Calculated properties

formula; symmetry; case; measured; functional; remark; energy of formation [eV/atom]
Y3ScGeBiTe2; Pm, #6; -; -; MS-PBEl; doubtful: it includes the strain energy of another functional's geometry; -1.2
In5Ga3As8; C2/m; -; -; r²SCAN+rVV10; doubtful: it includes the strain energy of another functional's geometry; -0.1
ordered Ca2Sn0.5Ge0.5S3; C2/m, #12; -; -; DFT-PBEsol; -; -1.6
Zr3S4Te2; C2/m, #12; -; -; r²SCAN+D3(BJ); -; -1.6
Ba3Ti2O7; Imm2, #44; -; -; DFT-PBEsol; -; -3.2
Pb2MgMoO6; C2/m; -; -; DFT-r2SCAN; doubtful: it includes the strain energy of another functional's geometry; -2.0
C18H4Cl4N4S4; P-1, #2; -; -; r²SCAN+D3(BJ); -; 0.0
Co8ZnInAl6; Fmmm, #69; -; -; DFT-r2SCAN; doubtful: it includes the strain energy of another functional's geometry; -0.4
Nb2CrMn3Co6; C2/m; -; -; DFT-PBEsol; -; 0.0
MgLa2FeSe6; R-3, #148; -; -; BEEF-vdW; doubtful: it includes the strain energy of another functional's geometry; -1.2
V5ReFe4; P4/mmm, #123; -; -; rVV10; -; -0.2
SiO2; C2/m; -; SiO2 (amorphous, glass): formation enthalpy = -903.49 kJ/mol; SevenNet-0 (machine-learned potential); -; -2.8
YPo; P63/mmc, #194; -; -; DFT-r2SCAN; -; -1.1
BiSb3Te6; C2/m, #12; C2/m ordering, 37% unlike pairs; -; DFT-PBEsol; -; 0.0
Ru3NiGa2; P-3m1, #164; -; -; PET-OMat-S (machine-learned potential); -; -0.1
Sc5SiS4; I4/m, #87; -; -; PET-OMAD-S (machine-learned potential); -; -1.8